Task: estimate the PBEsol result for substitutional P on the Cu site at the 1/2⟨110⟩ 60° dislocation in Cu (space group Fm3̄m, no. 225) (Burgers vector b = 1/2⟨110⟩, ξ = ⟨110⟩, glide on (111), linear defect density of 1 per 7.6 Å).
Answer: dNN(P) at the dislocation core 2.37 Å, Löwdin charge on P at the dislocation core -0.87 e, separation between the most favourable binding site and the centre of the dislocation core 3.5 Å and ΔV/V (Voronoi) of its most favorable site in the clean core -2.9 %

Task: estimate the r2SCAN result for P replacing Zr at the I2 fault, (0001) plane, in Zr (space group P6₃/mmc, no. 194).
Answer: shortest interatomic distance from P at the site adjacent to the fault plane (closest site) 3.042 Å, P nearest-neighbour distance far from the fault plane 3.064 Å and relaxation volume at a bulk-like site far from the fault plane -16.8 Å3